Calculated properties

Ga substituting for Si in Ba3Ge2Si2 (Immm) (1 in 10) was studied in r2SCAN meta-GGA, where its lattice constant a equals 4.199 Å, its unit-cell parameter b equals 5.098 Å, its c equals 19.33 Å, its doped-site bond distance d_avg, averaged over the 3 nearest neighbours equals 2.497 Å and its atomic volume change ΔΩ/Ω_0 equals 0.575 %.
Within DFT (PBEsol), a neutral Bi-on-Ag antisite defect in AgZnBi (C2/m) (supercell size: 24 atoms) is found to have a DOS within ~0.4 eV of E_F of 0.319 states/eV per atom.
Within HSE03, Mn5ZnGa4 (P4/mmm) is found to have a net magnetic moment μ of 1.84 μ_B/atom.
A neutral Ir interstitial in BaPtIrGe2 (I-4m2) (25-atom cell, from the pure elements) was studied in N12 (remark: doubtful: it includes the strain energy of another functional's geometry), where its E_form equals 1.70 eV.
Within MS-PBEl, a (001) slab of Sc3SiSe2 (Immm) (11.5-Å-thick slab) is found to have a theoretical E_g of 0.00 eV.
Within r2SCAN meta-GGA, Ti2V2ZnAlC2 (Imm2) is found to have a ρ_calc of 5.128 g/cm³, a mean nearest-neighbour distance of 2.212 Å, a lattice constant a of 2.976 Å, a unit-cell parameter b of 26.64 Å, a c of 5.129 Å and an average distance between V and its 3 nearest neighbours of 2.021 Å.
A (10-11) surface slab of yttrium disilicide (YSi2) (around 8 angstroms thick, outermost silicon swapped out for tin) was studied in HSE06 hybrid DFT, where its workfunction equals 4.02 eV.
Within DFT (PBEsol), a neutral missing Sb atom in Y2SbTe (R-3m) (supercell size: 28 atoms, reference: pure elements) is found to have an E_form of 3.40 eV.
Within r2SCAN+SOC, a (10-10) slab of Zr3Ti3Ge2Si (P-62m) (12.1-Å-thick slab) is found to have a DOS within ~0.2 eV of E_F of 0.826 states/eV per atom.
Sr2Bi2O2S3 (C2/m) was studied in DFT (PBEsol), where its average electron effective mass equals 0.40 m₀.
A neutral missing Ba atom in Ba2ScTiO6 (Fm-3m) (supercell size: 30 atoms) was studied in r2SCAN meta-GGA, where its average nearest-neighbor outward relaxation at the defect site equals 0.037 Å and its maximum displacement of a host atom from its unrelaxed position equals 0.071 Å.
A neutral La interstitial in La2Zn2In (P4/mbm) (30-atom cell, from the pure elements) was studied in HSE06 hybrid DFT (remark: doubtful: it includes the strain energy of another functional's geometry), where its E_form equals 2.06 eV.
Within HSE12s, the (001) surface of RbNaCdO2 (C2/c) (7.2 Å film) is found to have an ionization energy of 4.51 eV.
Within HISS, a (110) slab of Ti2TaNb8 (C2/m) (8.6-Å-thick slab) is found to have a DOS within ~0.2 eV of E_F of 0.875 states/eV per atom.
Zr incorporated on the Ti sublattice in B19 TiPd (Pmma) (substitution level 1/16) was studied in r2SCAN meta-GGA, where its DOS within ~0.4 eV of E_F equals 1.055 states/eV per atom.
Within SevenNet-l3i5 (machine-learned potential), rhombohedral holmium oxyfluoride is found to have a cell volume per atom of 13.2 Å³/atom.
Within DFT (PBEsol), a (001) slab of Nb6Mo5Al (Immm) (20.3-Å-thick slab) is found to have a theoretical E_g of 0.00 eV.
The (001) surface of Au3CuIn (Pmmn) (15.6 Å film) was studied in HISS, where its theoretical E_g equals 0.00 eV.
A (10-10) slab of Sr2PtIn6 (P-3m1) (5.7-Å-thick slab) was studied in PET-OMat-S (machine-learned potential), where its γ_surf equals 0.42 J m-2.
Within r2SCAN meta-GGA, a (010) slab of Cs2Sb (Pnma) (9.5-Å-thick slab) (remark: doubtful: the result may have an error that comes from the set-up or the analysis) is found to have a conduction band minimum below the vacuum level of 1.59 eV.
Within DFT (PBEsol), a neutral Co-on-Cr antisite defect in InCr4CoSe8 (F-43m) (supercell size: 28 atoms, reference: pure elements) is found to have an E_form of 0.63 eV.
Within DFT (PBEsol), ZrIrPdAl (F-43m) (remark: without LO-TO splitting) is found to have a highest optical phonon frequency at Γ of 257 cm-1.
Within HSE06 hybrid DFT, Zn incorporated on the Ni sublattice in ScNi4Au (F-43m) (dopant: Zn, 25%) is found to have a DOS within ~0.4 eV of E_F of 0.395 states/eV per atom.
MnFe3Ni2 (C2/m) was studied in r2SCAN meta-GGA, where its net magnetic moment μ equals 2.10 μ_B/atom.